Simulation summary

rev-vdW-DF2 gives SiH3N(CH3)2/Si-terminated TaSi2(10-12) with an F precoverage of 15.7 nm⁻² (supercell area of 1.53 nm²) (remark: the surface itself rearranges; the layer rearranges into a lower form than its reference; it may split as it lands; the layer has a lower arrangement that the search missed; the search may have missed a lower arrangement of the layer; may include a further rebuilding of the surface) a nearest-neighbour H_ads–Si_surf distance of 1.72 Å, a d(C–N) in the adsorbate of 1.46 Å, a d(N–Si) in the adsorbate of 1.69 Å and a maximum Si–H bond distance in the adsorbate of 1.62 Å.